Within r²SCAN, neutral gallium on the tellurium site in MnGa2S3Te (P1) (35-atom cell) is found to have a total spin moment per cell of 24 μ_B and a largest local magnetic moment (spin contribution) of 4.371 μ_B.

Within GGA-PBEsol, chromium-site zinc in Rb2NaCrCl6 (Fm-3m) (1 in 4) is found to have a total spin moment per cell of 8 μ_B and a largest local magnetic moment (spin contribution) of 2.575 μ_B.

Neutral phosphorus on the gallium site (site 3 of 3) in InGa5P6 (Pmm2) (24-atom cell) was studied in GGA-PBEsol, where its total spin moment per cell equals 0.088 μ_B and its largest local magnetic moment (spin contribution) equals 0.012 μ_B.

Within r2SCAN+D4, a neutral vacant aluminum site (site 3 of 4) in InGaAl2N4 (Pm) (32-atom cell) (remark: doubtful: the cell, or its vacuum, may be too small for this result) is found to have a total spin moment per cell of 1 μ_B and a largest local magnetic moment (spin contribution) of 0.581 μ_B.

Re substituting for Nb in InNbO4 (P2/c) (1 in 4) was studied in optB88-vdW, where its total spin moment per cell equals 2 μ_B and its largest local magnetic moment (spin contribution) equals 1.423 μ_B.

Tellurium-site antimony (site 3 of 8) in W2MoVTe8 (P3m1) (1 in 24) was studied in r2SCAN+rVV10, where its total spin moment per cell equals 4 μ_B and its largest local magnetic moment (spin contribution) equals 1.424 μ_B.

Niobium-site tin in layered LiNbO2 (1 in 8) was studied in SCAN+rVV10 (remark: doubtful: the moment doesn't fit the electron count, so bands are partly filled on this k-mesh), where its total spin moment per cell equals 0.874 μ_B and its largest local magnetic moment (spin contribution) equals 0.087 μ_B.

Within r²SCAN, germanium-site chromium in double perovskite MgLa2GeO6 (1 in 4) is found to have a total spin moment per cell of 2 μ_B and a largest local magnetic moment (spin contribution) of 1.789 μ_B.

Within r²SCAN, aluminum-site tin (site 3 of 3) in In3Al3PAs5 (R3) (1 in 6) (remark: doubtful) is found to have a total spin moment per cell of 0.255 μ_B and a largest local magnetic moment (spin contribution) of 0.041 μ_B.

Within rev-vdW-DF2, neutral tin on the sulfur site (site 2 of 4) in ZrSnPt2S8 (P-3m1) (36-atom cell) (remark: doubtful) is found to have a total spin moment per cell of 0.106 μ_B and a largest local magnetic moment (spin contribution) of 0.013 μ_B.

Within r²SCAN, a neutral Pd-on-Sc antisite in ScCr2Pd9 (P4/mmm) (48-atom cell) (remark: not the ground state; doubtful) is found to have a total spin moment per cell of 26.57 μ_B.

Within TASK, neutral tellurium on the cadmium site (site 3 of 4) in Cd4Se3Te (Pm) (32-atom cell) is found to have a total spin moment per cell of 2 μ_B and a largest local magnetic moment (spin contribution) of 0.524 μ_B.